Computed values

crystal	symmetry	system	method	remark	result
amorphous oxide of In and Ga in the atomic ratio 2:1	-	Ga atom (bonded to 5 O; 2.95 Å from the defect) at interstitial H (charge -1; as H on metal; nearest metals In at 2.0 Å, In at 2.0 Å, Ga at 3.0 Å, Ga at 3.2 Å and In at 3.5 Å)	LAK on r2SCAN geometries	such values missed their lab check; a learned potential made the glass; usually not the lowest form at this charge; includes a lasting rearrangement of the glass	⁷¹Ga quadrupole coupling C_Q (eQV_zz/h) -28.5 MHz
cluster of 6 zinc atoms on a silanized, (101)-oriented α-cristobalite SiO2 substrate with 2.4 trimethylsilyloxy and 2.4 OH groups per square nanometre	-	adsorption only, no surface reaction	r2SCAN+rVV10	this method missed its lab check; may include a change of the surface itself; an atom lies within the surface; the flat form isn't level	ΔE(upright or heaped − flat-lying) -0.58 eV
monoclinic ZrO2	P21/c	Al on Zr's site next to C on O's site, charge 0, spin 1/2, on the O site with 3 Zr at a mean 2.09 Å, about C1 symmetry, nucleus: Al with 3 O at 1.78 to 1.89 Å and 1 C at 1.95 Å, part of the defect, 1.95 Å from the atom with the most spin	DFT-HSE06	this charge is never the stable one; the isotropic part lacks core polarization	a_iso(²⁷Al) -33.6 MHz; ²⁷Al anisotropic hyperfine constant b (A∥ = a + 2b) 1.88 MHz
4H-SiC(000-1) with a monolayer of H (one on each outermost C atom)	-	etch step (*Si)3CH + CH3(g) → (*Si)3C• + CH4(g) (CH3• taking H), periodic slab with a lateral area of 0.98 nm²	transition-state theory on HSE06-D3(BJ)//r2SCAN+rVV10 with a CCSD(T) cluster correction	this method missed its lab check on barriers; on the hexagonally stacked one of this polytype's two terraces; semilocal DFT tends to lower or remove radicals' barriers	log base 10 of the number of barrier crossings per second per open site from the gas at 25 °C and 1 Torr -1.7; log base 10 of the number of barrier crossings per second per open site from the gas at 250 °C and 1 Torr 0.7; log base 10 of the number of barrier crossings per second per open site from the gas at 600 °C and 1 Torr 2.2; log10(k/s⁻¹) for barrier crossing from the adsorbed state at 25 °C 3.9
SiH2I2* → SiHI2* + H* on Si-terminated C54-TiSi2(111) with preadsorbed N(CH3)2 at 3.7 nm⁻²	-	simulation cell of 1.36 nm² in the surface plane	harmonic transition-state theory on RPBE//rev-vdW-DF2	it may split as it lands; the reactant is unbound in this method, so this means little	log10 of the forward rate constant in s⁻¹ at 200 °C -0.7; log10 of the forward rate constant in s⁻¹ at 300 °C 1.8; log10 of the forward rate constant in s⁻¹ at 400 °C 3.5
wurtzite GaN	P63mc, No. 186	pair made of substitutional aluminum on the gallium site and a gallium vacancy (Al_Ga–V_Ga), charge -1, C1 symmetry, local vibrational mode: the 3rd highest of 5, in a phonon gap	DFT-r2SCAN	-	fraction of the mode's kinetic energy on a nearby N atom (larger contribution of 2 such atoms) 0.31; kinetic energy distribution (KED) fraction for the Al atom in the defect 0.23; fraction of the mode's kinetic energy on a nearby Ga atom 0.06; modal KE fraction (N neighbour, 1.90 Å from defect Al) 0.03; modal KE fraction (N neighbour, 1.81 Å from defect Al) 0.02; modal KE fraction (N neighbour, 1.91 Å from defect Al) 0.02
bare W(100)	-	one impact of a neutral 25 eV He atom, incident along the normal, on a line that passes 1.45 Å from W at the top and 1.35 Å from W 1.5 Å below the top, slab at 0 K, at the moment of the greatest force on the projectile	PBEsol on r2SCAN geometries	not checked against measurements; one trajectory, not a mean	E_pot relative to the resting slab plus the isolated projectile 18.76 eV
monoclinic HfO2(-111) hydroxylated to 2.3 bridged and 2.3 terminal OH groups/nm²	-	Ga atom (in GaHO; bonded to O, and to 3 O of the surface) of the adsorbed product of the step O-H* + O-Ga(OH)2* → (O)2Ga(OH)* + H2O (earlier: GaMe3 binds at O-H and loses Me as CH4, then H2O replaces the grafted group's Me with OH, releasing CH4 (twice)), θ = 0.76 nm⁻²	r2SCAN+rVV10	the product may have lower forms	Ga–O bond length 1.86 Å; distance from Ga to the nearest surface O atom 1.74 Å; longest Ga–O(surf) bond length 2.09 Å; vertical distance above the highest heavy atom of the adsorbate-free surface 0.2 Å
an extra Zn atom in amorphous ZrSiO4	-	charge +2, mean over cells	DFT-r2SCAN	not checked against measurements; a learned potential made the glass	diffusion barrier for 10 Å of travel starting at the global-minimum site 1.73 eV
aqueous-phase Ge–Si bond scission by HF + H3O⁺ in the SiGe model cluster Ge(SiH3)2(OH)-SiH3	-	adduct-free direct pathway, 1 M etchant as a preformed complex, 3 added explicit waters	ωB97M-V/SMD//B3LYP-D4	this method missed its lab check; ωB97M-V's barriers for Ge and SiGe are far above those from measured etch rates	Gibbs free energy barrier at 25 °C (largest rise from the reactants or any preceding minimum) 162.9 kJ mol⁻¹; base-10 logarithm of the per-bond Eyring rate in s⁻¹ at 25 °C and a pre-associated etchant concentration of 1 mol L⁻¹ -15.7
gaseous InCl(NMe2)2	-	name: chlorobis(dimethylamido)indium	binary-encounter-Bethe (BEB) theory on Hartree-Fock orbitals with an ωB97M-V threshold	this method missed its lab check	maximum total EI cross section 22.1 Å²
migration of the H atom deeper into Mo at its (111) surface	-	hydrogen at 1.9 atoms per nm², moving from its lowest energy minimum at depths up to 2.15 Å to its lowest at depths of 2.15 to 4.3 Å	rev-vdW-DF2	this method missed its lab check	overall electronic energy barrier (w/o ZPVE) 0.24 eV; ZPE correction to Ea -0.03 eV; pre-exp. factor (300 °C) 1.1e+13 s⁻¹
amorphous oxide of In and Zn in the atomic ratio 2:1	-	metal atom (of those within 4 Å) whose 1s level changes most at interstitial H (charge +1)	LAK ΔSCF on r2SCAN geometries	not checked against measurements; a learned potential made the glass; without the cell's charged background, about 0.2 eV higher per unit of positive charge; some sites aren't minima in HSE06; some sites include a lasting rearrangement of the glass	average Zn 2p chemical shift at 14 zinc sites from the mean zinc binding energy in the defect-free film 0.38 eV; lowest Zn 2p chemical shift from the mean zinc binding energy in the defect-free film (14 sites where the atom is zinc) -0.04 eV; Zn 2p core-level binding energy shift relative to the Zn average in the defect-free film (maximum over 14 sites where the atom is Zn) 0.76 eV; avg. ΔBE(Zn 2p) (9 sites bonded to 4 O, vs. mean Zn BE of the defect-free film) 0.41 eV; avg. ΔBE(Zn 2p) (4 sites bonded to 5 O, vs. mean Zn BE of the defect-free film) 0.21 eV
individual F atom on an unsupported graphene layer without defects	-	-	rev-vdW-DF2 on r2SCAN+rVV10 geometries	r2SCAN+rVV10 missed the one such barrier measured; bonds of the sheet break open; partly strain, at r2SCAN+rVV10's lattice constant	energy of the penetration transition state with respect to the isolated atom 7.20 eV; energy at the through-sheet transition state with respect to half a F2 molecule 8.38 eV
SrTiO3 in the amorphous state	-	reaction Sr-O + H2 → Sr-H + H-O of one molecule with one Sr-O bond, at a typical 2.48 Å Sr–O bond (attacked Sr with CN = 6 to O, leaving O bound to 1 Ti + 3 Sr, angles 99°, 110° and 149° to the bond), at the saddle point	r2SCAN+rVV10	a learned potential made the glass; other bonds change too; reducing the cations instead may be far more favourable; the attacked bond doesn't fully break	partial charge of the attacked strontium from Bader analysis 1.58 e; q_Bader(leaving O) -1.30 e; net atomic charge of the molecule's attacking H from Bader analysis -0.65 e; Bader charge q(H) of the transferred atom 0.53 e
antipolar orthorhombic (Pbca) Hf0.5Zr0.5O2 with Ba on 6.25% of the cation sites and compensating vacancies on 3.12% of the O sites	-	clamped to the polar phase's (001) plane at -2% biaxial strain, in its own lowest orientation, one quasi-random Hf15Zr15Ba2O62 cell	DFT-PBEsol	not checked against measurements	ΔE vs. polar Pca21 film -49.6 meV per formula unit
O vacancy near the interface of nitrided SiO2 on 4H-SiC(11-20)	-	site in the amorphous SiO2 film, 0.6 Å off interface 1, CN = 2 (Si)	DFT-HSE06	one site in one model; this method missed its lab check	isotropic part of the 29Si hyperfine tensor at the atom with the largest spin, charge state +1 -133.7 MHz
non-polar orthorhombic (Pbcn) HfO2 with C on 3.12% of the anion sites and compensating vacancies on 3.12% of the O sites	-	relaxed lattice, Hf32C2O60 simulation cell	HSE06 on r2SCAN+rVV10 geometries	not checked against measurements	calculated energy band gap (counting any defect levels) 3.61 eV
In2O3 in the amorphous state	-	In atom (bonded to 6 O at 2.05 to 2.36 Å), defect-free quenched configuration #6	DFT-r2SCAN	such values missed their lab check, which had only other elements; a learned potential made the glass	C_Q (e²qQ/h) of ¹¹⁵In 211 MHz; ηQ 0.38
a shorted capacitor of wurtzite Ga0.67Sc0.33N (0001) between Rh-ended RhAl(001) electrodes	-	8 cation planes thick, ordered alloy with zigzag chains of the rarer cation, CsCl-type RhAl strained to fit the film, abrupt single-domain model, planes counted from the interface that the polarization points away from	r2SCAN+rVV10	not checked against measurements	out-of-plane polar off-centering of cations relative to anions in cation plane 7 0.57 Å; out-of-plane polar off-centering of cations relative to anions in cation plane 8 0.62 Å
clean (2×2)-reconstructed GaAs(111)A surface	-	reaction H2S(g) → SH* + H* (dissociative adsorption; SH goes to the Ga atom and H to the As atom) at two bonded surface atoms (bare Ga and bare As), 1.66 nm² slab cell	transition-state theory on ωB97M-V//r2SCAN+rVV10	r2SCAN+rVV10 missed its lab check on barriers	decadic logarithm of the rate per available site in 1/s, from the gas phase over the barrier, at 1 Torr and 400 °C -1.6; decadic logarithm of the rate per available site in 1/s, from the gas phase over the barrier, at 1 Torr and 550 °C -0.8; decadic logarithm of the rate per available site in 1/s, from the gas phase over the barrier, at 1 Torr and 700 °C -0.3; log10(k/s⁻¹) from the adsorbed state at 400 °C 5.4; log10(k/s⁻¹) from the adsorbed state at 550 °C 6.5; log10(k/s⁻¹) from the adsorbed state at 700 °C 7.4
Br-for-NH2 exchanged AlN(10-10) at 6.5 per nm², with one NH2 on each top Al and one H on each top N before the exchange	-	lateral cell area of 0.93 nm²	r2SCAN+rVV10	from a provisional projection	ICOHP(Br-Al), mean for added Br bonded to 1 Al -6.70 eV; mean ICOBI per Br–Al bond, added Br with 1 Al neighbours 0.88
bare rutile SnO2(110)	-	ordered monolayer of the thiol C12H10S (R-SH → RS* + H*, R = biphenyl-4-yl, H* on a surface anion), 3.11 molecules per nm², 2 per cell	rev-vdW-DF2	this kind of calculation missed its lab check; sensitive to the slab's thickness; such changes were mostly too negative	ΔWF upon coating (vacuum-level offset, band bending not included) -1.32 eV
the gas-phase protolysis SiH2I2 + (CH3)3CNH2 → SiHI2NHC(CH3)3 + H2	-	-	r2SCAN-D4//ωB97X-D3(BJ)	the same calculation in ωB97M-V missed its lab check on activation energies	ΔH‡ (298 K, singlet path, vs. separated reactants) 118.3 kJ mol⁻¹